Simulation summary

| Crystal | Space group | Method | Result |
|---|---|---|---|
| Sr3Pd3Al8 | Immm | DFT-r2SCAN | resistivity times mean free path along worst axis 32.6 ×10⁻¹⁶ Ω m² |
| rhombohedral Ti₃Al₂ | R3̄m | DFT-r2SCAN | resistivity times mean free path along worst axis 21.7 ×10⁻¹⁶ Ω m²; spin polarisation of current -27 % |